We ran DFT-HSE06 on Ni substituting for Sn in inverse spinel Zn2SnO4 (P4122) (remark: this method missed its lab check on levels) and found that its PL FWHM (300 K, hole capture, initial charge -1) is 0.63 eV.
We ran ωB97M-V/SMD//B3LYP-D4 on the reaction of H3PO4(aq) with the low-k SiOCH model cluster Si(OH)2F-CH3 that cleaves the Si–C bond (microsolvated by 3 extra waters, 1 mol/L etchant, associative route) (remark: this method missed its lab check) and found that its Δ‡G at 25 °C (greatest increase from the reactants or any preceding local minimum) is 170.1 kJ/mol, its log10 of the pseudo-first-order Eyring rate constant per bond in s⁻¹ at 25 °C and 1 mol/L etchant is -17.0 and its log10 k_Eyring (second order, per bond, k in L mol⁻¹ s⁻¹, dilute limit, 25 °C) is -17.0.
When H2O uptake by the [TaO(C2H4NO2)(OH)3]⁻ anion in aqueous solution yielding the [TaO(C2H4NO2)(OH)4]²⁻ dianion and H⁺ (ligand, in any protonation state: glycinate) is calculated with PBE0-D3(BJ)/SMD//B3LYP-D4 with 12 explicit outer waters (remark: the same calculation in ωB97M-V/SMD missed its lab check; the method's mean absolute error on like measurements is 2.2 log units), the acid ionization constant (pK_a) at 25 °C is 11.2.
When the aqueous equilibrium [Sc(H3SiO4)(H2O)5]²⁺ + H3SiO4⁻ ⇌ [Sc(H3SiO4)2(H2O)4]⁺ + H2O (ligand, in any protonation state: silicate) is calculated with ωB97M-V/SMD//B3LYP-D4 with no outer waters (remark: this method missed its lab check; the method's mean absolute error on like measurements is 9.3 log units), the lg K for complex formation at 25 °C is 15.2 and the standard Gibbs free energy of reaction at 25 °C is -86.7 kJ/mol.
When an O atom (bonded to 1 H at 0.98 Å, 1 Zn at 1.95 Å and 1 Hf at 2.15 Å; bonded to the added H; 0.2 Å into the amorphous HfO2 from the interface) at an O vacancy with added H (charge +3; 1.0 Å into the amorphous HfO2 from the interface) in a stack of amorphous HfO2 on amorphous InGaZn4O7 is calculated with r²SCAN ΔSCF on HSE06 geometries (remark: atoms' shifts narrowly missed their lab check; one small model of the interface; includes a wider rearrangement of the stack; atoms move off their sites; the passivant doesn't stay bonded at the defect), the change in the same atom's O 1s binding energy on introducing the defect is 2.32 eV.
We ran DFT-r2SCAN on a Ga atom (bonded to 4 O; 2.73 Å from the defect) at an O vacancy (charge +2; the missing O was bonded to 1 In, 1 Ga and 2 Zn; nearest metals Zn at 2.6 Å, In at 2.6 Å, Ga at 2.7 Å, Zn at 2.8 Å and Ga at 3.2 Å) in non-crystalline In–Ga–Zn oxide with [In]:[Ga]:[Zn] = 1:1:4 (remark: such values missed their lab check; a learned potential made the glass) and found that its ⁷¹Ga C_Q is 17.8 MHz and its EFG tensor asymmetry is 0.29.
We ran r²SCAN+rVV10 on Sr/Nb co-substituted Pca2₁ ZrO2 (Sr on 3.12% of cation sites, Nb on 6.25% of cation sites) (zero external stress, one special quasi-random Zr29Nb2SrO64 cell, domain-wall-free switching with interchange of the spacer and polar layers) and found that its average relative displacement of anions and cations on polarization reversal is 0.575 Å and its path-averaged effective charge of an anion is -1.98 e.
We ran PBEsol ΔSCF on r²SCAN+rVV10 geometries on an N atom (bonded to 2 C and Sn; N-C 1.44 to 1.45 Å, N-Sn 2.03 Å; one of 2 alike) of intact adsorbed Sn(NMe2)4 on bare TiN(100) (coverage 0.86 per nm²) (remark: not checked against measurements; at best metastable, as a reacted form is lower; the hole is probably overscreened in this small cell) and found that its N 1s BE shift vs. N bonded to 2 C and Sn in Sn(NMe2)4(g) (WF of adsorbate-free surface added) is -1.45 eV.
We ran LAK on r²SCAN geometries on an O atom (bonded to 2 In and 1 Ga; to 1 In and 2 Ga without the defect; 3.20 Å from the defect) at an O vacancy holding one H (charge -1; as H on metal; the missing O was bonded to 3 Ga; nearest metals Ga at 1.6 Å, Ga at 2.1 Å, Ga at 2.9 Å, In at 3.1 Å and In at 3.4 Å) in amorphous indium gallium oxide with an atomic In:Ga ratio of 1:2 (remark: such values missed their lab check; a learned potential made the glass; metals trap two of the electrons, and in HSE06 such forms are almost never as stable as charge +1; includes a lasting rearrangement of the glass; the sign means little, as η is near 1) and found that its electric quadrupole coupling constant C_Q of the O-17 nucleus is -4.78 MHz.
Measurements on Ti2AlN (P63/mmc) find a = 2.989, c = 13.614 Å (H phase, 298 K). When Ti2AlN (P63/mmc) (MAX phase) is calculated with DFT-r2SCAN, the lattice constant a is 2.976 Å and the unit-cell edge length c is 13.617 Å.
When an O atom (of a hydroxyl; neighbours Ga at 1.97 Å (which has 5 O), In at 2.13 Å (4 O), In at 2.60 Å (6 O); H at 0.988 Å; 0.99 Å from the defect) at interstitial H (charge +1; as a hydroxyl; nearest metals Ga at 2.5 Å, In at 2.6 Å, In at 2.9 Å, In at 3.0 Å and In at 3.1 Å) in amorphous indium gallium oxide with an atomic In:Ga ratio of 3:1 (1 eV broadening, energies calibrated against the measured ZnO peak) is calculated with LAK with a full core hole on r²SCAN geometries (remark: such values missed their lab check; a learned potential made the glass), the O K-edge absorption onset at a cross section of 0.25 Mb is 533.50 eV, the normalized first moment of the O K-edge XAS spectrum over 528–548 eV is 539.36 eV, the oxygen K-edge absorption peak energy (1st of 3 peaks) is 535.6 eV, the position of the 2nd of 3 oxygen K-edge absorption peaks is 537.9 eV and the O K-edge XANES peak position (peak 3 of 3) is 542.2 eV.
We ran DD-r²SCAN on Cu substituting for Ga in zinc-blende GaAs (F-43m) (overall spin moment 2 μB when the defect charge is 0, 1 μB when it is -1) and found that its configuration coordinate displacement ΔQ for the 0/-1 transition is 1.58 amu^½ Å and its max. atomic displacement, 0/-1 is 0.06 Å.
We ran HSE06 ΔSCF on r²SCAN geometries on a C–C defect pair (C_B–C_N) in hexagonal BN (at the measured lattice, charge 0, atom: B with 2 N at 1.44 to 1.45 Å and 1 C at 1.50 Å, 1.5 Å from the defect) (remark: such values missed their lab check, which had only other elements) and found that its B 1s BE shift vs. pristine crystal is -1.20 eV.
When the reaction CoCp(CO)* → Co(CO)* + (Cp)* on Co/Si-terminated CoSi2(110) is calculated with r²SCAN+rVV10//rev-vdW-DF2 (remark: this method puts whole depositions too far uphill), the energy change of the surface reaction, each species adsorbed on its own is -0.83 eV.
We ran r²SCAN+rVV10//rev-vdW-DF2 on MoOCl4* → MoCl4* + O* on Mo(321) already carrying 7.2 × 10¹⁴ CH3/cm² (surface cell area 1.11 nm²) (remark: the same calculation in rev-vdW-DF2 missed its lab check on clean surfaces' barriers; the barrier may be too high, as the path starts above the reactants' lowest state; the layer rearranges into a higher form than its reference, and a lower one may exist; the search may have missed a lower arrangement of the layer; any barrier to entering the layer is left out) and found that its transition-state energy relative to the gas-phase reactant is -2.17 eV.
We ran r²SCAN ΔSCF on r²SCAN+rVV10 geometries on a Cl atom (bonded to 3 W of the surface; one of 3 alike) of reacted InCl3 (split into In (on W) and 3 × Cl (on W)) on clean W(110) (0.88 nm⁻² coverage) (remark: not checked against measurements; other products may be lower) and found that its BE(Cl 2p3/2) + Φ(adsorbate-free surface) − BE(Cl 2p3/2, Cl bonded to In in InCl3 gas) is -1.42 eV, its Cl 2p3/2 BE shift, initial-state part (adsorbate-free surface WF added, reference: Cl bonded to In in gas-phase InCl3) is 1.53 eV and its electronic relaxation part of the work-function-corrected chlorine 2p3/2 XPS shift vs. Cl attached to In in InCl3 vapour (Φ of the adsorbate-free surface added) is -2.95 eV.
When interstitial Ta in wurtzite GaN (q = +3, without phonon-carrier scattering, orientational average) is calculated with r²SCAN + T-matrix and Boltzmann transport (remark: this method missed its lab check on dopants that give free carriers; the defect's scattering is probably a little low), the phononic thermal conductivity at 300 K with 1 × 10¹⁷ defects per cubic centimeter is 237 W m⁻¹ K⁻¹, the 300 K lattice thermal conductivity at a defect density of 1E18 cm-3 is 218 W m⁻¹ K⁻¹, the lattice thermal conductivity (LTC) with 1 × 10^19 defects/cm^3 at T = 300 K is 146 W m⁻¹ K⁻¹ and the κ_ph (T = 300 K, N_def = 1 × 10²⁰ cm⁻³) is 47.9 W m⁻¹ K⁻¹.
We ran DFT-r2SCAN on F on a lattice site in C (Fd-3m) (charge -1, C3v symmetry, atom: the defect's F, with 1 C as neighbours) and found that its on-site IFC along the stiffest principal axis (rest of the lattice fixed) is 47.1 eV/Å², its middle eigenvalue of the on-site force-constant matrix with all other atoms held fixed is 10.3 eV/Å² and its minimum principal value of the onsite force-constant tensor Φ_ii (all other atoms clamped) is 9.75 eV/Å².
We ran rev-vdW-DF2 on an ordered monolayer of the phosphonic acid C11H26NO3P (R-PO(OH)2 → RPO3H* + H*, R = 11-aminoundecyl, H* on a surface anion) on bare (0001)-oriented α-Al2O3 substrate (coverage 3.41 molecules nm⁻², 2 per surface cell) (remark: not checked against measurements; protons moved, so the layer isn't quite the equation's product; includes a rearrangement of the surface) and found that its reaction energy per molecule relative to the uncoated surface and gas-phase molecules (negative = favorable) is -4.44 eV and its monolayer formation energy per unit area from the uncoated surface and the gas (negative if favourable) is -15.1 eV/nm².
When Si–Si bond scission by OH⁻ in water for the silicon model cluster Si(OH)3–SiF3 (microsolvated by 3 extra waters, 1 mol/L etchant, associative route) is calculated with ωB97M-V/SMD//B3LYP-D4 (remark: this method missed its lab check), the ΔE_el(separated reactants → reactant complex) is -110.0 kJ/mol, the electronic energy of TS1 (Si–O bond formation and 2 H transfers) relative to the separated reactants is -57.8 kJ/mol, the ΔE_elec of the first intermediate (adduct) vs. separated reactants is -122.4 kJ/mol, the E_el(TS2, Si–Si breaking) − E_el(separated reactants) is -105.0 kJ/mol, the ΔE_el(separated reactants → IM2, bond broken and new group on the central atom) is -162.6 kJ/mol and the ΔE(TS3) vs. separated reactants (2 H transfers) is -83.8 kJ/mol.
When an O atom (of a hydroxyl; neighbours In at 2.28 Å (which has 7 O), In at 2.35 Å (6 O), In at 2.58 Å (4 O); H at 0.967 Å; 0.97 Å from the defect) at interstitial H (charge -1; as a hydroxyl; nearest metals In at 2.6 Å, In at 2.7 Å, In at 2.7 Å, In at 2.9 Å and In at 2.9 Å) in amorphous In2O3 is calculated with HSE06 on r²SCAN geometries (remark: such values missed their lab check; a learned potential made the glass; metals trap two of the electrons, and in HSE06 such forms are almost never as stable as charge +1; includes a lasting rearrangement of the glass), the electric quadrupole coupling constant C_Q of the O-17 nucleus is -6.65 MHz and the EFG tensor asymmetry is 0.49.
When polar orthorhombic (Pca21) HfO2 with La on 12.5% of the cation sites and compensating vacancies on 3.12% of the O sites, with the dopants filling adjacent cation planes in turn, normal to the polar phase's b axis (stress-free, Hf28La4O62 cell) is calculated with DFT-PBEsol (remark: not checked against measurements), the Hill average of the bulk modulus, K_H is 193 GPa and the modulus of rigidity (Hill average) is 90 GPa.
We ran HISS on an interfacial N-vacancy–H complex in the coherently strained Al0.25Ga0.75N/GaN(0001) heterostructure (1.0 Å into the Al0.25Ga0.75N from interface 1, the Ga face, (0001), of GaN against Al0.25Ga0.75N) (remark: one site in one model; the passivant doesn't stay bonded at the defect; the same calculation in HSE06 missed its lab check) and found that its thermodynamic charge transition level ε(+2/0) referenced to the GaN valence band maximum is 2.82 eV.
We ran DFT-HSE06 on Rh substituting for Ga in 3C-GaP (most stable configuration of each charge state) (remark: the spin is unsure; not checked against measurements) and found that its ε(+1/0) − E_VBM at ΔV/V = -1.5% (hydrostatic) is 0.485 eV, its ε(+1/0) − E_VBM at ΔV/V = +1.5% (hydrostatic) is 0.527 eV, its defect level (+1/0) above E_v with -2% biaxial strain in the (001) plane, in the energetically preferred orientation is 0.354 eV, its defect level (+1/0) above E_v with +2% biaxial strain in the (001) plane, in the energetically preferred orientation is 0.317 eV, its (+1/0) charge transition level above the VBM at -1% strain under uniaxial stress along [110], most favorable defect orientation is 0.422 eV and its (+1/0) charge transition level above the VBM at +1% strain under uniaxial stress along [110], most favorable defect orientation is 0.422 eV.